{"formula": "YNiP2", "sg": "I-4m2", "case": "(103) face", "xc": "r2SCAN meta-GGA", "remark": "on the Ni side of (103), with the saddle 0.55 eV below the gas", "barrier to splitting gaseous H2S in r2SCAN [eV]": 0.00}
{"formula": "Pd5IrTe4", "sg": "C2", "case": "(100) face", "xc": "r2SCAN meta-GGA", "remark": "on (100), S next to Pd, H to Ir and Pd", "barrier to splitting gaseous H2S in r2SCAN [eV]": 0.23, "barrier to splitting adsorbed H2S in r2SCAN [eV]": 0.70, "transition-state energy for splitting H2S in r2SCAN [eV]": 0.23, "energy of H2S's fragments side by side in r2SCAN [eV]": -0.01}
{"formula": "TaNi4Pb", "sg": "P4/nmm", "case": "(001) face", "xc": "r2SCAN meta-GGA", "remark": "on (001), next to Pb", "barrier to splitting gaseous H2S in r2SCAN [eV]": 1.35, "barrier to splitting adsorbed H2S in r2SCAN [eV]": 1.46, "transition-state energy for splitting H2S in r2SCAN [eV]": 1.35, "energy of H2S's fragments side by side in r2SCAN [eV]": 1.29}
{"formula": "Ni6As5Te3", "sg": "P-3m1", "case": "(0001) face", "xc": "r2SCAN meta-GGA", "remark": "on (0001), S next to Te, H to As", "barrier to splitting gaseous H2S in r2SCAN [eV]": 0.91, "barrier to splitting adsorbed H2S in r2SCAN [eV]": 1.00, "transition-state energy for splitting H2S in r2SCAN [eV]": 0.91, "energy of H2S's fragments side by side in r2SCAN [eV]": 0.83}
{"formula": "Mg5Pt6Tl", "sg": "P4/nmm", "case": "(001) face", "xc": "r2SCAN meta-GGA", "remark": "on (001), S nearest to Tl, H to Pt", "barrier to splitting gaseous H2S in r2SCAN [eV]": 0.46, "barrier to splitting adsorbed H2S in r2SCAN [eV]": 0.58, "transition-state energy for splitting H2S in r2SCAN [eV]": 0.46}
{"formula": "Pt10As3Te17", "sg": "P-1", "case": "(001) surface", "xc": "r2SCAN meta-GGA", "remark": "on the As3Te7 side of (001), next to As", "barrier to splitting gaseous H2S in r2SCAN [eV]": 0.27, "barrier to splitting adsorbed H2S in r2SCAN [eV]": 0.41, "transition-state energy for splitting H2S in r2SCAN [eV]": 0.27, "energy of H2S's fragments side by side in r2SCAN [eV]": -0.51}